r²SCAN gives FeCo4Al3 in P4/mmm, tetragonal a ΔHf of -0.45 eV/atom.

r2SCAN+rVV10 gives KBa6Ag3Te14 in P63/mcm, hexagonal a ΔHf of -1.21 eV/atom.